At the r²SCAN level, a complex of Si-site Ge and a C monovacancy in 4H-silicon carbide (in its lowest form at each charge) (remark: not checked against measurements) shows a transition level above valence band (+2/+1) of 1.23 eV, a pressure coefficient of the transition level's height above the valence band (+2/+1) of -5 meV/GPa and a pressure coefficient of the transition level's depth below the conduction band (+2/+1) of 7 meV/GPa.

According to r²SCAN, a complex of Si-site B and interstitial Cu in α-quartz silica (P3221) (net spin 1 μB at charge -1 and 0 μB at charge -2, in a metastable form at charge -2) (remark: one charge is never the lowest (negative U); such energies were too low in their lab check) has a vertical photoionization energy (electron release from charge -2) of 2.38 eV and a vertical emission energy if radiative (hole capture at charge -2) of 4.22 eV.

According to HSE, an N atom (bonded to 1 H at 1.01 Å and 2 Si at 1.71 to 1.75 Å; 5.1 Å from the defect's centre; 2.9 Å into the amorphous Si3N4 from the other interface) at an N vacancy (charge 0; spin moment 1 μB; 5.8 Å into the amorphous Si3N4 from the interface) in a stack of SiO2/Si3N4 interface (remark: one small model of the interface; atoms move off their sites; a lower structure may be missing) has an intrinsic-atomic-orbital (IAO) charge of N (ground state) of -1.03 e.

According to HISS, an O vacancy with 2 H added, near the interface between amorphous SiO2 and the amorphous InGaZnO4 beneath it (model 2) (0.4 Å into the amorphous SiO2 from interface 1) (remark: one site in one model; includes a wider rearrangement of the stack; an unsure charge correction; not checked against measurements) has a binding energy (positive if bound) relative to 2 free H atoms (charge +2 before and after) of 7.04 eV.

According to HSE06-D3(BJ)//r²SCAN+rVV10, the reaction SiH2Cl2(g) → SiHCl2* + H* (dissociative adsorption) at the two atoms of one dimer (bare Si and bare Si) on adsorbate-free Si(001)-(2×1) strained biaxially by +1.5% in the surface plane (2.44 nm² cell) (remark: not checked against measurements) has an adsorption energy before reaction (negative if bound) of -0.69 eV.

According to r²SCAN, a Zn atom (bonded to 4 O; 2.59 Å from the defect) at interstitial H (charge -1; as a hydroxyl; nearest metals Zn at 2.5 Å, Zn at 2.6 Å, Ga at 2.7 Å, In at 2.9 Å and Zn at 3.0 Å) in non-crystalline In–Ga–Zn oxide with [In]:[Ga]:[Zn] = 1:1:2 (remark: such values missed their lab check; a learned potential made the glass; metals trap two of the electrons, and in HSE06 such forms are almost never as stable as charge +1; includes a lasting rearrangement of the glass) has a quadrupole coupling C_Q of ⁶⁷Zn of 10.9 MHz and a field-gradient asymmetry η of 0.40.

At the HSE06 ΔSCF on r²SCAN geometries level, the O atom (of those within 4 Å) whose 1s level changes most at interstitial H (charge -1) in non-crystalline In–Ga–Zn oxide with [In]:[Ga]:[Zn] = 4:2:3 (remark: not checked against measurements; a learned potential made the glass; some sites include a lasting rearrangement of the glass; most sites probably have a lower form) shows a scatter (1σ) of the core-level O 1s binding-energy shift (over 24 sites) of 0.45 eV.

According to HSE06 on r²SCAN geometries, an O atom (bonded to 2 In, 1 Ga and 1 Zn; 3.76 Å from the defect) at interstitial H (charge +1; as a hydroxyl; nearest metals In at 2.4 Å, Zn at 2.6 Å, In at 2.6 Å, In at 2.9 Å and Ga at 3.0 Å) in non-crystalline In–Ga–Zn oxide with [In]:[Ga]:[Zn] = 3:1:1 (remark: such values missed their lab check; a learned potential made the glass) has a quadrupole coupling C_Q of ¹⁷O of -2.21 MHz.

According to HSE06 on r²SCAN geometries, an H atom (neighbours Zn at 1.66 Å (which has 3 O), Zn at 1.73 Å (3 O); nearest O at 2.51 and 2.57 Å; H at 2.29 Å) at an O vacancy holding two H (charge 0; as two H on metals; the missing O was bonded to 2 In and 2 Zn; nearest metals In at 2.1 Å, Zn at 2.3 Å, In at 2.4 Å, Zn at 2.6 Å and Zn at 3.7 Å) in non-crystalline In–Ga–Zn oxide with [In]:[Ga]:[Zn] = 5:1:3 (remark: such values missed their lab check, which had only other elements; a learned potential made the glass; the sign means little, as η is near 1) has a quadrupole coupling C_Q of ²H of 0.045 MHz and a field-gradient asymmetry η of 0.98.

At the level of a mean-field microkinetic model on RPBE//rev-vdW-DF2 (worse than guessing on published processes), thermal-mode ALD W on W(110) (precursor: WCl6, co-reactant: H2O) (doses: 10 Pa for 2 s then 100 Pa for 10 s, with 5 s purges) (remark: this model missed its lab check; saturation is unsure, as dense layers rebuild the surface; no growth of W, with solid WCl2 favoured; that may be false, as this functional puts deposition too far uphill) shows a net W growth per cycle (100 °C) of 0.00 atoms/nm² and a net W growth per cycle (200 °C) of 0.00 atoms/nm².

According to harmonic transition-state theory on r²SCAN+rVV10//rev-vdW-DF2, the reaction Al(iPr-amd)Cl* → AlCl* + iPr-amd* on Al-terminated Ni2Al3(10-11) (iPr-amd: N,N'-diisopropylacetamidinate) (remark: the same calculation in rev-vdW-DF2 missed its lab check on barriers) has a log10 of the forward rate constant in s⁻¹ (200 °C) of -0.5, a log10 of the forward rate constant in s⁻¹ (300 °C) of 2.0, a log10 of the forward rate constant in s⁻¹ (400 °C) of 3.8 and a log10 of the backward rate constant in s⁻¹ (300 °C, per site at unit coverages) of 0.1.

According to DD-RSH-CAM, Se-site C in ordered Mg0.25Zn0.75Se (P-43m) (an ordered alloy) has a zero phonon line (electron capture at charge 0) of 2.16 eV, a relaxation energy (electron capture at charge 0) of 0.66 eV, a mean phonon energy (electron capture at charge 0) of 32 meV, a lower bound on the Huang Rhys factor (electron capture at charge 0) of 20.6, a classical barrier to nonradiative capture (electron capture at charge 0) of 0.85 eV and an emission peak if radiative (electron capture at charge 0) of 1.50 eV.

According to RPBE//rev-vdW-DF2, adsorbed AlCl on Al-terminated NiAl(100) (remark: the same calculation in rev-vdW-DF2 missed its lab check on binding energies) has a harmonic free energy of adsorption at 10 Pa (200 °C) of -1.29 eV, a harmonic free energy of adsorption at 10 Pa (300 °C) of -1.06 eV and a harmonic free energy of adsorption at 10 Pa (400 °C) of -0.83 eV.

According to binary-encounter-Bethe (BEB) theory on G0W0 levels//ωB97X-D3(BJ), gaseous IBr (name: iodine monobromide) (remark: not checked against measurements) has a total electron-impact ionization cross section at 70 eV of 9.58 Å², a total electron-impact ionization cross section at 100 eV of 8.79 Å², a total electron-impact ionization cross section at 200 eV of 6.40 Å², a total electron-impact ionization cross section at 500 eV of 3.51 Å² and a total electron-impact ionization cross section at 1000 eV of 2.07 Å².

According to RPBE//rev-vdW-DF2, the reaction HCHO* → HCO* + H* on Ru(0001) precovered with 0.6 p-cymene per nm² (1.59 nm² cell, cymene: p-cymene) has an activation barrier from the adsorbed reactant of 0.14 eV.

At the r²SCAN+rVV10 level, antipolar orthorhombic (Pbca) Hf0.5Zr0.5O2 co-doped with 6.25 cat.% Ba and 12.5 cat.% Nb (stress-free, one quasi-random Hf13Zr13Nb4Ba2O64 cell) shows an effective coordination number of Nb of 6.2, a mean bond length of Nb of 2.034 Å, an effective coordination number of Hf of 6.7, a mean bond length of Hf of 2.137 Å, an effective coordination number of Zr of 6.7 and a mean bond length of Zr of 2.150 Å.

According to r²SCAN on HSE06 geometries, a complex of Si-site P and Hf-site Ti in hafnon (hafnium silicate) (charge -2, spin 1/2, about C1 symmetry, nucleus: O with 1 P at 1.57 Å, 1 Hf at 2.10 Å and 1 Ti at 2.55 Å, 2.55 Å from the atom with the most spin) (remark: in a test radical the isotropic part was over 25% off the all-electron value) has an isotropic ¹⁷O hyperfine coupling a of -7.14 MHz and an axial ¹⁷O hyperfine coupling b (A∥ = a + 2b) of -0.78 MHz.

According to HSE, a vacancy on an O site near the interface of nitrided SiO2 with Si(001) (4.0 Å into the amorphous SiO2 from interface 1, at a site bonded to 2 Si) (remark: one site in one model; shallow levels aren't counted) has a stable charge across the gap of Si of 0.00 e.

At the LAK + defect scattering theory level, a complex of interstitial N and an Al monovacancy in Al1 Zr3 (Pm-3m) (remark: not checked against measurements; probably only metastable against splitting into two defects) shows a residual resistivity in the dilute limit of 22.9 μΩ cm per at.%.

According to r²SCAN, layered hexagonal (held flat) AlN with Zn on 8.33% of the cation sites and Hf on 8.33% of the cation sites (clamped to the wurtzite phase's (0001) plane at +2% biaxial strain, one quasi-random Al40Zn4Hf4N48 cell) (remark: not checked against measurements) has an energy relative to the wurtzite film of 235.3 meV per formula unit.

At the optB88-vdW//rev-vdW-DF2 level, N2H4* → 2 NH2* on PF3-precovered Ir(111) (2.9 PF3/nm²) (1.03 nm² cell) (remark: the same calculation in rev-vdW-DF2 missed its lab check on clean surfaces' barriers; the barrier may be too low, as DFT didn't follow the whole path; any barrier to entering the layer is left out) shows an energy of the transition state relative to the gas-phase reactant of -1.50 eV.

According to r²SCAN-D4/SMD//B3LYP-D4, the aqueous-phase conversion of H3PO4 and ZrF3(OSi(OH)3) to ZrF3(OP(O)(OH)2) and Si(OH)4 (undissociated molecules at 1 mol/L in pure water, no explicit solvent) (remark: checked against only a few measurements) has a Gibbs energy of reaction at 25 °C of -4.1 kJ/mol.

At the PBEsol ΔSCF on r²SCAN+rVV10 geometries level, a Mo atom (bonded to 6 C) of intact adsorbed Mo(CO)6 on fluorinated monoclinic HfO2(001) with 7.6 × 10¹⁴ bridging F atoms/cm² (coverage 0.95 per nm²) (remark: its lab check passed, but had no case like this; one of several forms of this termination; the surface is metastable, as it has a lower form; its calibration, in a metal, may not carry over; less sure for a transition metal in a compound) shows a core-level Mo 3d5/2 binding energy (from the vacuum level of the adsorbate-free surface, calibrated to one measured line) of 234.84 eV.

According to RPBE-D3(0) on r²SCAN+rVV10 geometries, one He atom on free-standing monolayer 1H-MoSe2 with O in place of one Se of the upper face (remark: r2SCAN+rVV10 missed its lab check on the few such cases measured) has an adsorption energy (in its physisorption well on the upper side, negative if bound) of -0.037 eV.